Simulation summary

Calculations on HfCl4 adsorbed on bare rutile-phase TiO2(110) (coverage 0.87 per nm², reacted: split into HfCl3 (on O and Ti) and Cl (on Ti), 1 Hf-Cl bond opened) with HSE06-D3//r2SCAN+rVV10 (remark: not checked against measurements; depends on the slab's thickness; other products may be lower) yield a reactive adsorption energy E_ads vs. gas-phase adsorbate (more negative = stronger binding) of -3.48 eV.

Calculations on O3 adsorbed on Si0.5Ge0.5(100)-(2×1), with one H on each dimer atom (coverage 0.82 per nm², reacted: split into O (on Si) and O2 (on Ge and Si), 1 O-O bond opened) with rev-vdW-DF2//r2SCAN+rVV10 (remark: not checked against measurements; one random arrangement of the alloy; other products may be lower) yield a reactive adsorption energy E_ads vs. gas-phase adsorbate (more negative = stronger binding) of -7.00 eV.

With RPBE-D3//r2SCAN+rVV10, we obtain for MeSH adsorbed on bare Si(100), with buckled dimers (p(2×2)) (coverage 0.85 per nm², reacted: split into CH3S (on Si) and H (on Si), 1 S-H bond opened) (remark: the same calculation in r2SCAN+rVV10 missed its lab check; other products may be lower) a reactive adsorption energy E_ads vs. gas-phase adsorbate (more negative = stronger binding) of -2.39 eV.

Calculations on CH2 adsorbed on fluorinated α-Al2O3(0001), with 15.3 bridging F per nm² (coverage 0.73 per nm², reacted: CH2F (with F from the surface, on Al)) with rev-vdW-DF2//r2SCAN+rVV10 (remark: not checked against measurements; other products may be lower) yield a reactive adsorption energy E_ads vs. gas-phase adsorbate (more negative = stronger binding) of -0.72 eV.

Calculations on HfCl4(ads) on dehydrated amorphous SiO2, 1.4 free OH per 100 Å², strained Si exposed (coverage 0.69 per nm², reacted: split into HfCl3 (on O) and Cl (on Si), 1 Hf-Cl bond opened) with RPBE-D3//r2SCAN+rVV10 (remark: the same calculation in r2SCAN+rVV10 missed its lab check; one small patch, and a learned potential made the glass; the surface is metastable, as it has a lower form; other products may be lower) yield a reactive adsorption energy E_ads vs. gas-phase adsorbate (more negative = stronger binding) of -2.73 eV.

Calculations on SOCl2 adsorbate on the clean (0001) surface of ruthenium (coverage 0.99 per nm², reacted: split into SO (on Ru) and 2 × Cl (on Ru), 2 S-Cl bonds opened) with vdW-DF2 (remark: the same calculation in r2SCAN+rVV10 missed its lab check) yield a reactive adsorption energy E_ads vs. gas-phase adsorbate (more negative = stronger binding) of -5.44 eV.

With r2SCAN+rVV10, we obtain for SiH2Cl2 adsorbate on the clean (111) surface of rhodium (coverage 1.01 per nm², reacted: split into SiCl2 (on Rh) and 2 × H (on Rh), 2 Si-H bonds opened) (remark: this method missed its lab check) a reactive adsorption energy E_ads vs. gas-phase adsorbate (more negative = stronger binding) of -3.51 eV.

With RPBE-D3//r2SCAN+rVV10, we obtain for SiMe3Cl adsorbed on bare monoclinic HfO2(-111) (coverage 0.76 per nm², reacted: split into SiC3H9 (on O) and Cl (on Hf), 1 Si-Cl bond opened) (remark: not checked against measurements; other products may be lower) a reactive adsorption energy E_ads vs. gas-phase adsorbate (more negative = stronger binding) of -1.99 eV.

Calculations on SiH2(NHtBu)2 adsorbed on bare Co(0001) (coverage 0.68 per nm², reacted: split into SiC8H21N2 (on Co) and H (on Co), 1 Si-H bond opened) with r2SCAN+rVV10 (remark: this method missed its lab check; other products may be lower) yield a reactive adsorption energy E_ads vs. gas-phase adsorbate (more negative = stronger binding) of -3.14 eV.

With r2SCAN+rVV10, we obtain for θ-TaN(0001) with a full layer of NH in the next N sites and adsorbed HBr (coverage 1.12 per nm², reacted: split into Br (unbound) and H (on N), 1 Br-H bond opened) (remark: not checked against measurements; an idealized termination; other products may be lower) a reactive adsorption energy E_ads vs. gas-phase adsorbate (more negative = stronger binding) of -0.80 eV.

Calculations on InMe3 adsorbed on amorphous Si3N4 with 4.3 NH2 and 4.3 NH per nm² (coverage 0.86 per nm², reacted: split into InC2H6 (on N) and CH3 (on Si), 1 In-C bond opened) with RPBE-D3//r2SCAN+rVV10 (remark: not checked against measurements; one small patch, and a learned potential made the glass; the surface is metastable, as it has a lower form; other products may be lower) yield a reactive adsorption energy E_ads vs. gas-phase adsorbate (more negative = stronger binding) of -2.41 eV.

With r2SCAN+rVV10, we obtain for HBr on Mo(110) precovered with 0.5 ML O in threefold hollow sites, (2×1) cell (coverage 0.89 per nm², reacted: split into Br (on Mo) and H (on Mo), 1 Br-H bond opened) (remark: not checked against measurements) a reactive adsorption energy E_ads vs. gas-phase adsorbate (more negative = stronger binding) of -2.29 eV.

With r2SCAN+rVV10, we obtain for MoO2Cl2 adsorbate on the Ti-terminated face of bare TiN(111) (coverage 1.08 per nm², reacted: split into MoO2Cl (on Ti) and Cl (on Ti), 1 Mo-Cl bond opened) (remark: this method missed its lab check; the slab's magnetism is unchecked; the slab's magnetism is probably much exaggerated; other products may be lower) a reactive adsorption energy E_ads vs. gas-phase adsorbate (more negative = stronger binding) of -9.27 eV.

Calculations on acetylacetone (enol) adsorbed on hydroxylated wurtzite ZnO(10-10), with 3.0 terminal OH, 3.0 bridging OH and 3.0 H2O per nm² (coverage 0.75 per nm², reacted: split into C5H7O2 (on Zn) and H (on O), 1 O-H bond opened) with rev-vdW-DF2//r2SCAN+rVV10 (remark: not checked against measurements; other products may be lower) yield a reactive adsorption energy E_ads vs. gas-phase adsorbate (more negative = stronger binding) of -0.41 eV.

Calculations on Si2H6 on p(2×2)-O/Ir(111), 0.25 ML O in fcc hollows (coverage 0.98 per nm², reacted: split into SiOH (with O from the surface, on Ir), 4 × H (on Ir) and SiH (on Ir and O), 4 Si-H and 1 Si-Si bonds opened) with RPBE (remark: not checked against measurements) yield a reactive adsorption energy E_ads vs. gas-phase adsorbate (more negative = stronger binding) of -5.30 eV.

Calculations on AlMe3 adsorbed on Ge(100)-(2×1), with one Cl on each dimer atom (coverage 0.78 per nm², reacted: split into AlC2H6Cl (with Cl from the surface, on Cl) and CH3 (on Ge), 1 Al-C bond opened) with rev-vdW-DF2//r2SCAN+rVV10 (remark: not checked against measurements; counts from the monomer, though the vapour can be largely dimers; other products may be lower) yield a reactive adsorption energy E_ads vs. gas-phase adsorbate (more negative = stronger binding) of -1.62 eV.

With rev-vdW-DF2//r2SCAN+rVV10, we obtain for SiMe3(NHSiMe3) adsorbed on bare monoclinic ZrO2(-111) (coverage 0.75 per nm², reacted: split into SiC3H9 (on O) and SiC3H10N (on Zr), 1 Si-N bond opened) (remark: not checked against measurements; other products may be lower) a reactive adsorption energy E_ads vs. gas-phase adsorbate (more negative = stronger binding) of -1.75 eV.

With vdW-DF2, we obtain for H2S adsorbate on the clean (0001) surface of titanium (coverage 0.84 per nm², reacted: split into S (on Ti) and 2 × H (on Ti), 2 S-H bonds opened) (remark: the same calculation in r2SCAN+rVV10 missed its lab check; other products may be lower) a reactive adsorption energy E_ads vs. gas-phase adsorbate (more negative = stronger binding) of -5.34 eV.

With ωB97M-V//r2SCAN+rVV10, we obtain for HCl adsorbed on bare rutile SnO2(110) (coverage 0.78 per nm², reacted: split into Cl (on Sn) and H (on O), 1 Cl-H bond opened) (remark: not checked against measurements; depends on the slab's thickness) a reactive adsorption energy E_ads vs. gas-phase adsorbate (more negative = stronger binding) of -2.54 eV.

Calculations on HfCp(NMe2)3 adsorbed on bare AlN(10-10) (coverage 0.59 per nm², reacted: split into HfC9H17N2 (on Al and N) and C2H6N (on Al), 1 Hf-N bond opened) with ωB97M-V//r2SCAN+rVV10 (remark: not checked against measurements; other products may be lower) yield a reactive adsorption energy E_ads vs. gas-phase adsorbate (more negative = stronger binding) of -5.45 eV.

With rev-vdW-DF2//r2SCAN+rVV10, we obtain for Zr(NMe2)4 adsorbed on 4H-SiC(0001), with one OH on each top Si atom (coverage 1.02 per nm², reacted: ZrC8H26N4 (with H2 from the surface, on O)) (remark: not checked against measurements; an idealized termination; other products may be lower) a reactive adsorption energy E_ads vs. gas-phase adsorbate (more negative = stronger binding) of -2.38 eV.

With r2SCAN+rVV10, we obtain for SiH2I2 adsorbed on the clean C54 TiSi2(001) surface (coverage 0.64 per nm², reacted: split into SiH2 (on Si and Ti) and 2 × I (on Ti), 2 I-Si bonds opened) (remark: not checked against measurements; the thin slab distorts; the surface is metastable, as it has a lower form; other products may be lower) a reactive adsorption energy E_ads vs. gas-phase adsorbate (more negative = stronger binding) of -3.90 eV.

With rev-vdW-DF2//r2SCAN+rVV10, we obtain for adsorbed (CH3)3Ga on a bare GaN(10-10) surface (coverage 1.01 per nm², reacted: split into GaCH3 (on Ga and N) and 2 × CH3 (on Ga), 2 Ga-C bonds opened) (remark: not checked against measurements; other products may be lower) a reactive adsorption energy E_ads vs. gas-phase adsorbate (more negative = stronger binding) of -2.44 eV.

Calculations on SiHCl3 adsorbed on the bare a-InGaZnO4 surface (a = amorphous) (coverage 0.86 per nm², reacted: split into SiHCl2 (on O and Zn) and Cl (on Ga), 1 Si-Cl bond opened) with HSE06-D3//r2SCAN+rVV10 (remark: not checked against measurements; one small patch, and a learned potential made the glass; other products may be lower) yield a reactive adsorption energy E_ads vs. gas-phase adsorbate (more negative = stronger binding) of -3.24 eV.

Calculations on SiH2I2/bixbyite-Y2O3(111) (clean surface) (coverage 0.52 per nm², reacted: split into SiH2I (on O and Y) and I (on Y), 1 I-Si bond opened) with rev-vdW-DF2//r2SCAN+rVV10 (remark: not checked against measurements; other products may be lower) yield a reactive adsorption energy E_ads vs. gas-phase adsorbate (more negative = stronger binding) of -3.93 eV.